First-principles data

| crystal | symmetry | system | functional | remark | result |
|---|---|---|---|---|---|
| (11-20) hexagonal TiZnGa surface | P-6m2 | slab thickness = 4.2 Å | PET-OMat-S (machine-learned potential) | - | surface energy 1.2 J/m² |
| rhombohedral LiIrBi2O6 | R3 | - | HSE06 | - | density of states within about 0.4 eV of the Fermi level 0.300 states/eV per atom |
| rhombohedral Bi4As3 | R-3m | neutral interstitial C atom, supercell size: 28 atoms, chemical potential limit: Bi-rich | PBEsol | - | defect formation energy 2.9 eV |
| O1-NiO2 | P-3m1 | B substituting for O, 1 in 18 | PBEsol+DMFT | - | largest lasting moment of a d shell in the paramagnet 0.887 μB; largest instantaneous moment of a d shell 1.412 μB |
| (11-20) rhombohedral CoNiCu2 surface | R3m | slab thickness = 5.0 Å | HISS | - | calculated band gap 0.0 eV |
| (110) cubic ScZrRuIr surface | F-43m | slab thickness = 9.1 Å | optB88-vdW | doubtful | density of states within about 0.2 eV of the Fermi level 0.704 states/eV per atom |
| tetragonal Na2H4AlO4Cl | P4/nmm | neutral Na antisite on the Al site, relative to the pure elements, supercell of 48 atoms | r2SCAN | - | defect formation energy 9.6 eV |
| (110) monoclinic Cu7Al3 surface | C2/m | slab thickness = 14.3 Å | PET-OMat-S (machine-learned potential) | doubtful: the cells may differ in a second way, such as a distortion that only some of them made, so their differences needn't come from the stated change | surface energy 1.6 J/m² |
| MgZrN2 | - | slab cut parallel to the (001) plane, ~11 Å slab cut parallel to {11-20} of the hexagonal parent structure, with Cu occupying the outermost Mg sites | HSEsol | doubtful: this k-mesh is coarse for a metal | work function 3.4 eV |
| SrZnAsF | - | (100) film, about 8 Å thick, with Sb for the outermost As | r2SCAN | - | electron affinity 2.6 eV |
| Y2RhAl4Ge2 | I4/mmm | (100) surface, 8.3 Å film | r2SCAN | - | mean distance to the nearest neighbour 2.640 Å; distance between the film's outermost nuclei 6.628 Å; shortest distance between two atoms 2.406 Å |
| Sc2CF2 | P-3m1 | - | vdW-DF3-opt1 | - | lowest optical phonon at the zone centre (negative if imaginary) 186.2 cm⁻¹ |
| monoclinic Sc2Bi2Sb2Te9 | Cm | atomically thin sheet, 1 layer thick | MACE-MPA-0+D3(BJ) (machine-learned potential) | - | cleavage energy 0.4 J/m² |
| orthorhombic HfNb2VO8 | Cmmm | - | HSE06 | - | largest spin moment on one atom 1.671 μB |
| tetragonal PtS | P42/m | Pt-site Ir (site 1 of 3), on 1 of 16 sublattice sites | LDA | doubtful: the moment doesn't fit the electron count, so bands are partly filled on this k-mesh | calculated gap between filled and empty levels 0.000 eV |
| monoclinic CaAlSiN3 | P21 | neutral interstitial He atom, 36-site supercell | HSE06 | - | largest shift of a host atom 0.153 Å |